{"compound": "Bi solute atom in the Σ9 (221)/[1-10] symmetric tilt GB of face-centred cubic Au", "system": "one solute atom per 0.77 nm²", "method": "RPBE", "remark": "only its sign in r2SCAN was checked against measurements", "free-surface minus interface segregation energy per solute atom (Rice-Wang, negative = embrittling), with the solute at its as-cleaved surface site [eV]": -0.37}
{"compound": "Si2N2O", "space_group": "Cmc21", "system": "interstitial H, charge -1, C1 symmetry, atom: the defect's H, with 1 Si as neighbours", "method": "r2SCAN", "largest eigenvalue of the on-site force-constant matrix (all other atoms held fixed) [eV/Å²]": 14.3, "middle eigenvalue of the on-site force-constant matrix with all other atoms held fixed [eV/Å²]": 5.57, "smallest eigenvalue of the on-site force-constant matrix with all other atoms held fixed [eV/Å²]": 3.62, "H − D isotopic difference in harmonic zero-point vibrational energy (ZPVE) [meV]": 74}
{"compound": "a-In-Ga-O (cation ratio In:Ga = 2:1)", "system": "In atom (bonded to 6 O at 2.11 to 2.32 Å), defect-free, quenched sample 2", "method": "LAK on r2SCAN geometries", "remark": "such values missed their lab check, which had only other elements; a learned potential made the glass", "¹¹⁵In quadrupolar coupling constant C_Q [MHz]": -169}
{"compound": "Ge (Fd-3m) with Te on 1.56% of the Ge sites (6.8×10²⁰ cm⁻³)", "system": "periodic array of neutral dopants, at the undoped r2SCAN lattice, no spin-orbit coupling, conduction band edge taken at L", "method": "HSE06 on r2SCAN geometries", "remark": "not checked against measurements; the sampled k-points may miss some valleys", "Fermi level referenced to the CBM in the charged, jellium-compensated undoped cell with as many conduction electrons [eV]": 0.533}
{"compound": "V3Zn2N", "space_group": "P4132, No. 213", "system": "r2SCAN structure", "method": "HSE06 + Boltzmann transport with a constant mean free path", "remark": "the same calculation in r2SCAN missed its lab check; this method found a gap on its coarse mesh, which may be false", "ordinary low-field Hall coefficient RH at 295 K (negative for electrons) [×10⁻¹⁰ m³/C]": -32.9}
{"compound": "Al3Sc", "space_group": "Pm-3m, No. 221", "system": "isolated 1.89 nm thick (111) slab, 8 atomic layers, with 3.5 H atoms/nm² adsorbed in an ordered layer on the top face", "method": "r2SCAN", "remark": "not checked against measurements", "[E(slab + n H) − E(slab) − (n/2) E(H2)]/n without ZPE [eV]": -0.46}
{"compound": "polar orthorhombic (Pca21) HfO2 with Sc on 3.12% of the cation sites and Nb on 3.12% of the cation sites", "system": "stress-free, one quasi-random Hf30ScNbO64 cell, uniform polarization reversal with the polar and spacer layers swapping roles", "method": "r2SCAN+rVV10", "remark": "this method missed its lab check; another path to the same state is lower; real films switch at far lower fields", "ideal coercive field from the steepest point of the switching energy profile, forward [MV/cm]": 16.2, "intrinsic coercive field from the maximum slope of the switching path, backward [MV/cm]": 16.2}
{"compound": "the aqueous cleavage of the Si-N bond of Si(NH2)2F-NHSiH3 (a cluster model of silicon nitride) by HF2⁻ with NH4⁺", "system": "3 further explicit waters, etchant at 1 mol/L, its parts already together, associative path", "method": "ωB97M-V/C-PCM//B3LYP-D4", "remark": "this method missed its lab check", "G_rel of the product complex (25 °C, reference: infinitely separated reactants) [kJ/mol]": -101.2}
{"compound": "a-SiO2 with an areal F density of 4.1 atoms nm⁻²", "system": "band of the symmetric Si-F stretch of F bonded to Si (one mode per cell), 1.5 nm² cell", "method": "PBEsol", "remark": "not checked against measurements; one small patch, and a learned potential made the glass", "surface-normal component of the infrared intensity per cell [km/mol]": 3.8}
{"compound": "a shorted capacitor of polar (Pca21) Hf0.5Zr0.5O2 (111) between Ru(0001) electrodes", "system": "6 cation planes thick, ordered alloy, hcp Ru strained to fit the film, abrupt single-domain model, polarization counted from cubic fluorite, with Nb in place of all the outermost cations and 1/2 O added for each outermost cation at its top interface, polarized away from the top interface", "method": "RPBE on r2SCAN+rVV10 geometries", "remark": "not checked against measurements", "Ez in the film (+z along the out-of-plane polarization) [MV/cm]": 3.7}
{"compound": "HCOOH adsorbed at the bare (111) facet of Cu2O", "system": "coverage 0.81 per nm², intact", "method": "HSE06-D3//r2SCAN+rVV10", "remark": "partly dissociated, with a bond stretched by over 18%", "adsorption energy E_ads (negative = exothermic) [eV]": -1.65}
{"compound": "wurtzite ZnO with Si on 4.17% of the cation sites and compensating vacancies on 4.17% of the cation sites", "system": "stress-free, one quasi-random Zn44Si2O48 cell", "method": "r2SCAN+rVV10", "remark": "not checked against measurements", "static dielectric constant in the c-plane, strain-clamped": 8.79, "static dielectric constant along c at fixed strain": 9.86}
{"compound": "gas-phase protolysis Mo(CH2CHCH2)Cp(CO)2 + CH3OH → Mo(CH2CHCH2)(CH3O)(CO)2 + CpH", "method": "transition-state theory with Eckart tunneling on ωB97M-V//ωB97X-D3(BJ)", "remark": "this method missed its lab check on rates; part of the path wasn't followed, so the barrier may be higher", "log10 of the ratio of reaction rate to collision rate at 100 °C in the high-pressure limit": -26.8, "log10 of the ratio of reaction rate to collision rate at 200 °C in the high-pressure limit": -22.2, "log10 of the ratio of reaction rate to collision rate at 300 °C in the high-pressure limit": -19.2, "log10 of the ratio of reaction rate to collision rate at 400 °C in the high-pressure limit": -17.1}
{"compound": "clean Si(001)-(2×1) surface with one P substituted just below the reaction site", "system": "reaction Si2H6(g) → Si2H5* + H* (dissociative adsorption) at the two atoms of one dimer (bare Si and bare Si), 2.36 nm² cell", "method": "HSE06-D3(BJ)//r2SCAN+rVV10", "remark": "r2SCAN+rVV10 missed its lab check on barriers; its electronic state is in doubt", "transition-state energy relative to the adsorbed state [eV]": 0.46, "ΔETS with reactants at infinite separation as reference [eV]": -0.37, "activation energy of the reverse reaction [eV]": 2.28, "overall barrier height, largest energy difference between any state and a later, higher one [eV]": 0.46}
{"compound": "vacant O site at the 180° domain wall lying in the (100) plane of the polar o-phase (Pca2₁) of Hf0.5Zr0.5O2", "system": "with the tetragonal pattern reversed and the polar layers in register, cations ordered in planes that alternate along c, charge 0, defect at (0.25, 0.25, 0.25) of the non-polar parent's cell, 4-fold O site, one defect per 51 Å² of wall", "method": "PBEsol on r2SCAN+rVV10 geometries", "remark": "not checked against measurements", "defect–wall interaction energy, with attraction counted as positive [eV]": 0.105, "magnitude of ΔE between the domains on either side of the wall [eV]": 0.032}
{"compound": "otherwise clean Si(001)-2×1, with one C atom just under the site", "system": "reaction SiH2Cl* → SiH2* + Cl* (decomposition of an adsorbed fragment; the group's Cl moves to a surface Si atom that is two bonds from its site, and its Si atom bonds to a surface Si atom that is two bonds from its site) at the two atoms of one dimer (Si-SiH2Cl and Si-Cl), 2.36 nm² cell", "method": "HSE06-D3(BJ)//r2SCAN+rVV10", "remark": "r2SCAN+rVV10 missed its lab check on barriers; a state with two lone dangling bonds may have a lower, spin-polarized form; other bonds change too", "barrier height [eV]": 0.91, "activation energy of the reverse reaction [eV]": 0.77}
{"compound": "scission of CH3C(CH)OH* into CH3C(CH)O* and H* on Si-terminated MnP-type RhSi(011) (cell axes ordered b < a < c)", "method": "harmonic transition-state theory on optB88-vdW//rev-vdW-DF2", "remark": "the same calculation in rev-vdW-DF2 missed its lab check on barriers", "log10 of the rate constant of the forward reaction in s⁻¹ at 200 °C": 7.6, "log10 of the rate constant of the forward reaction in s⁻¹ at 300 °C": 8.4, "log10 of the rate constant of the forward reaction in s⁻¹ at 400 °C": 8.9, "log10 of the reverse reaction rate per site in s⁻¹ at unit coverages and 300 °C": 1.0}
{"compound": "H2S on clean CoSi2(111) with a Si-Co-Si trilayer termination", "system": "coverage 0.91 per nm², reacted: split into SH (on Co and Si) and H (on Co), 1 S-H bond opened", "method": "r2SCAN+rVV10", "remark": "not checked against measurements; other products may be lower", "reactive adsorption energy from the gas (negative if exothermic) [eV]": -2.07}
{"compound": "bare TiN(100)", "system": "Ru atom (in C5H5Ru; bonded to 5 C, and to N of the surface) of the adsorbed product of the step RuCp2 → Ru(C5H5)* + C5H5*, coverage 0.86 per nm²", "method": "PBEsol ΔSCF on r2SCAN+rVV10 geometries", "remark": "its lab check passed, but had no case like this; its calibration, in a metal, may not carry over; the product may have lower forms; less sure for a transition metal in a compound", "Ru 3d5/2 core-level binding energy relative to EF (calibrated against one experimental peak) [eV]": 279.50}
{"compound": "H-covered GaN(0001), with one In atom in the nearest like top site that isn't bonded to the site", "system": "reaction H* + H* → H2(g) (recombinative desorption) at two neighbouring top atoms (Ga-H and Ga-H), H on three top atoms in four, 1.05 nm² cell", "method": "HSE06-D3(BJ)//r2SCAN+rVV10", "remark": "not checked against measurements; a state may be no true minimum", "energy change of reaction up to the adsorbed products [eV]": 2.34, "desorption energy of the gaseous product [eV]": 0.22}
{"compound": "free pair of neutral arsenic and lanthanum atoms", "system": "lowest electronic state found", "method": "scalar-relativistic r2SCAN", "HOMO energy at 1.3 Å [eV]": -2.91, "HOMO energy at 1.4 Å [eV]": -2.94, "HOMO energy at 1.5 Å [eV]": -2.72, "HOMO energy at 1.6 Å [eV]": -2.90, "HOMO energy at 1.8 Å [eV]": -2.98, "HOMO energy at 2 Å [eV]": -3.07}
{"compound": "sapphire (Al2O3)", "system": "F-H pair (F_O–H_i), charge -2, atom: O with 3 Al at 1.80 to 1.85 Å and 1 F at 2.29 Å, 2.3 Å from the defect", "method": "HSE06 ΔSCF on r2SCAN geometries", "remark": "such values missed their lab check", "O 1s BE shift vs. pristine crystal [eV]": -1.65}
{"compound": "gas-phase dissociative ionization e⁻ + NiCl2(SMe2) → NiCl(SMe2)⁺ + Cl + 2 e⁻", "method": "PBE0-D3(BJ)//ωB97X-D3(BJ)", "remark": "not checked against measurements", "reaction threshold energy from thermochemistry at 0 K [eV]": 10.91}
{"compound": "In-Ga-Zn oxide (amorphous, 1:3:2 metal atomic ratio)", "system": "O atom (bonded to 2 Ga and 1 Zn; 2.91 Å from the defect) at interstitial H (charge -1; as H on metal; nearest metals Ga at 1.6 Å, Zn at 2.0 Å, Ga at 2.6 Å, Ga at 2.9 Å and Ga at 3.0 Å)", "method": "HSE06 on r2SCAN geometries", "remark": "such values missed their lab check; a learned potential made the glass; usually not the lowest form at this charge", "nuclear quadrupole coupling constant C_Q of ¹⁷O [MHz]": 6.16}
{"compound": "CHOH(ads) → CH(ads) + OH(ads) on Rh(211)", "method": "harmonic transition-state theory on RPBE//rev-vdW-DF2", "log10 of the rate constant of the forward reaction in s⁻¹ at 200 °C": -0.5, "log10 of the rate constant of the forward reaction in s⁻¹ at 300 °C": 1.8, "log10 of the rate constant of the forward reaction in s⁻¹ at 400 °C": 3.5, "log10 of the reverse reaction rate per site in s⁻¹ at unit coverages and 300 °C": -3.5}
{"compound": "gas-phase reaction P(CH3)3 → P(CH3)2 + CH3", "method": "r2SCAN+rVV10//PBE0-D3(BJ)", "reaction enthalpy ΔrH at T = 298 K [kJ/mol]": 283.2}
{"compound": "Al4Ca", "space_group": "I4/mmm, No. 139", "system": "Cl at an interstitial site (Cl_i)", "method": "RPBE", "remark": "not checked against measurements; a host atom left its site as it relaxed; may depend on the cell's size", "defect formation energy relative to the lowest-energy Cl site at the Al-rich limit where a native defect becomes spontaneous [eV]": 1.26, "defect formation energy relative to the lowest-energy Cl site at the Ca-rich limit where a native defect becomes spontaneous [eV]": 1.30, "formation energy relative to the most stable Cl site, at the midpoint of the chemical potential range [eV]": 0.98}
{"compound": "c-BN", "system": "O at an interstitial site (O_i), neutral, 1e20 defects/cm³", "method": "r2SCAN + T-matrix and Boltzmann transport", "remark": "this method missed its lab check", "lattice thermal conductivity κL at 300 K for a boundary mean free path of 20 nm [W/m-K]": 57.1, "lattice thermal conductivity κL at 300 K for a boundary mean free path of 100 nm [W/m-K]": 141, "lattice thermal conductivity κL at 300 K for a boundary mean free path of 1000 nm [W/m-K]": 256}
{"compound": "substrate-free ZrO2 film with a thickness of 6 cation layers, cut parallel to the (001) plane of the polar Pca21 crystal", "system": "polar axis c, with 2 × (OH⁻ added on the positive face and H⁺ added on the negative face) per 27 Å² cell, faces named by its polarization as cut", "method": "one-shot HSE06 on r2SCAN+rVV10 orbitals and geometries", "remark": "not checked against measurements; the film left that phase as it relaxed, and what it became depends on the search", "surface excess energy per unit area relative to the parent crystal and gaseous H2O at 0 K, averaged over both sides [J/m²]": 0.218, "relative energy (references: bulk monoclinic P21/c and free H2O, 0 K) [meV per cation]": 122.8}
{"compound": "gallium-doped Hf0.5Zr0.5O2, monoclinic P21/c polymorph, 6.25% cation-site substitution, 1.56% of O sites vacant as compensation", "system": "clamped to the polar phase's (001) plane at -2% biaxial strain, in its own lowest orientation, one quasi-random Hf15Zr15Ga2O63 cell", "method": "r2SCAN+rVV10", "average Z*_Born(Ga) [e]": 3.50, "average Z*_Born(Hf) [e]": 5.15, "average Z*_Born(Zr) [e]": 5.24, "average Z*_Born(O) [e]": -2.58}
{"compound": "bare NiAl(110)", "system": "surface Al atom (bonded to 6 Ni and 4 Al, and to F of the adsorbate; 0.1 Å above the adsorbate-free surface's top heavy atom; Al-Ni 2.46 to 2.62 Å, Al-Al 2.88 to 3.01 Å, Al-adsorbate F 1.70 Å; one of 2 alike) beside reacted SF6 (split into F3S (on Ni) and 3 × F (on Al)), coverage 1.08 per nm²", "method": "r2SCAN ΔSCF on r2SCAN+rVV10 geometries", "remark": "its lab check passed, but had no case like this; its calibration, in a metal, may not carry over; other products may be lower", "Al 2p3/2 core-level binding energy relative to EF (calibrated against one experimental peak) [eV]": 72.77}
{"compound": "In-Ga-Zn oxide (amorphous, 1:3:6 metal atomic ratio)", "system": "Zn atom (bonded to 4 O at 1.89 to 2.21 Å), defect-free, quenched sample 3", "method": "r2SCAN", "remark": "such values missed their lab check; a learned potential made the glass", "electric quadrupole interaction constant C_Q(⁶⁷Zn) [MHz]": 33.1, "asymmetry parameter of the nuclear quadrupole interaction": 0.70}